First-principles data

When interstitial H in Heusler Ni2MnSn in Fm-3m is calculated with r2SCAN, the binding energy of one added H atom is -0.69 eV, the volume that one added H atom takes up is 4.4 Å³ and the change of the cell's net moment with one H atom added is 0.04 μB.
When H<sub>i</sub> in Bi<sub>4</sub>AgPd<sub>3</sub>Dy<sub>4</sub> in P-43m, No. 215 is calculated with r2SCAN (remark: 4f moments left out), the binding energy of one added H atom is -0.02 eV, the volume that one added H atom takes up is 2.2 Å³ and the change of the cell's net moment with one H atom added is 0.00 μB.
We ran r2SCAN on H<sub>i</sub> in cubic titanium trialuminide and found that its binding energy of one added H atom is -0.67 eV, its volume that one added H atom takes up is 2.0 Å³ and its change of the cell's net moment with one H atom added is 0.00 μB.
We ran r2SCAN on interstitial H in Sr2Pt7Ga12 in P-6 and found that its binding energy of one added H atom is -0.18 eV, its volume that one added H atom takes up is 4.8 Å³ and its change of the cell's net moment with one H atom added is 0.00 μB.
We ran r2SCAN+rVV10 on interstitial H in Tb6FeBi2 in P-62m (remark: 4f moments left out) and found that its binding energy of one added H atom is 1.10 eV, its volume that one added H atom takes up is 1.7 Å³ and its change of the cell's net moment with one H atom added is 0.16 μB.
When H<sub>i</sub> in Ni<sub>15</sub>Co<sub>4</sub>Ge in P4/mmm, No. 123 is calculated with r2SCAN, the binding energy of one added H atom is -0.07 eV, the volume that one added H atom takes up is 2.2 Å³, the change of the cell's net moment with one H atom added is -0.82 μB and the net moment lost on adding one H atom is 0.82 μB.
We ran r2SCAN+rVV10 on interstitial H in In2Se2S in I41md and found that its binding energy of one added H atom is -0.99 eV, its volume that one added H atom takes up is -6.5 Å³ and its change of the cell's net moment with one H atom added is 1 μB.
We ran r2SCAN on H<sub>i</sub> in B1 indium(III) arsenide and found that its binding energy of one added H atom is -0.55 eV, its volume that one added H atom takes up is 9.9 Å³ and its change of the cell's net moment with one H atom added is 0.00 μB.
We ran PBEsol on H<sub>i</sub> in TiZr<sub>3</sub>N<sub>4</sub> in R-3m, No. 166 and found that its binding energy of one added H atom is -1.42 eV, its volume that one added H atom takes up is 2.8 Å³ and its change of the cell's net moment with one H atom added is 0.00 μB.
When H<sub>i</sub> in GaAg<sub>3</sub>Mg<sub>2</sub> in Cmmm, No. 65 is calculated with r2SCAN, the binding energy of one added H atom is -0.54 eV, the volume that one added H atom takes up is 4.1 Å³ and the change of the cell's net moment with one H atom added is 0.00 μB.
We ran r2SCAN on interstitial H in SrGa4O7 in C2/c (remark: may include the filling of a band) and found that its binding energy of one added H atom is -1.55 eV.
When H<sub>i</sub> in Zr<sub>5</sub>HfC<sub>6</sub> in C2/m, No. 12 is calculated with r2SCAN, the binding energy of one added H atom is -0.57 eV, the volume that one added H atom takes up is 2.6 Å³ and the change of the cell's net moment with one H atom added is 0.00 μB.
When H<sub>i</sub> in BiSnK<sub>2</sub> in Pbcm, No. 57 is calculated with r2SCAN, the binding energy of one added H atom is -0.20 eV, the volume that one added H atom takes up is 11.2 Å³ and the change of the cell's net moment with one H atom added is 0.00 μB.
When interstitial H in LaMg11Hg in C2/m is calculated with r2SCAN, the binding energy of one added H atom is 0.22 eV, the volume that one added H atom takes up is 1.2 Å³ and the change of the cell's net moment with one H atom added is 0.00 μB.
When H<sub>i</sub> in Hf<sub>3</sub>N in R-3c, No. 167 is calculated with r2SCAN, the binding energy of one added H atom is 0.59 eV, the volume that one added H atom takes up is 0.7 Å³ and the change of the cell's net moment with one H atom added is 0.00 μB.
When H<sub>i</sub> in BeCu<sub>4</sub>Tm in R3m, No. 160 is calculated with r2SCAN (remark: 4f moments left out), the binding energy of one added H atom is 0.04 eV, the volume that one added H atom takes up is 2.2 Å³ and the change of the cell's net moment with one H atom added is 0.00 μB.
We ran r2SCAN+rVV10 on H<sub>i</sub> in In<sub>3</sub>BiTe<sub>4</sub> in I4/mmm, No. 139 and found that its binding energy of one added H atom is -0.95 eV, its volume that one added H atom takes up is 10.6 Å³ and its change of the cell's net moment with one H atom added is 0.00 μB.
When H<sub>i</sub> in Mg<sub>6</sub>BaGe<sub>2</sub> in P4/mmm, No. 123 is calculated with r2SCAN, the binding energy of one added H atom is -0.03 eV, the volume that one added H atom takes up is -0.2 Å³ and the change of the cell's net moment with one H atom added is 0.00 μB.
We ran r2SCAN on H<sub>i</sub> in CoSmGe in Pnma, No. 62 (remark: 4f moments left out) and found that its binding energy of one added H atom is 0.17 eV, its volume that one added H atom takes up is 5.1 Å³ and its change of the cell's net moment with one H atom added is 0.18 μB.
We ran r2SCAN on H<sub>i</sub> in α-strontium metasilicate and found that its binding energy of one added H atom is -2.21 eV, its volume that one added H atom takes up is 1.0 Å³ and its change of the cell's net moment with one H atom added is 1 μB.
We ran r2SCAN on H<sub>i</sub> in Zr<sub>6</sub>As<sub>2</sub>O in C2/m, No. 12 and found that its binding energy of one added H atom is 0.72 eV, its volume that one added H atom takes up is 0.2 Å³ and its change of the cell's net moment with one H atom added is 0.00 μB.
When H<sub>i</sub> in MnLi<sub>2</sub>N<sub>2</sub> in P-3m1, No. 164 is calculated with r2SCAN, the binding energy of one added H atom is -1.09 eV, the volume that one added H atom takes up is 7.6 Å³ and the change of the cell's net moment with one H atom added is 1 μB.
We ran r2SCAN on H<sub>i</sub> in Zn<sub>15</sub>Ir in P-6m2, No. 187 and found that its binding energy of one added H atom is -0.79 eV, its volume that one added H atom takes up is 5.5 Å³ and its change of the cell's net moment with one H atom added is 0.00 μB.
We ran r2SCAN on H<sub>i</sub> in L13 CuPt<sub>3</sub> and found that its binding energy of one added H atom is -0.30 eV, its volume that one added H atom takes up is 3.2 Å³ and its change of the cell's net moment with one H atom added is 0.00 μB.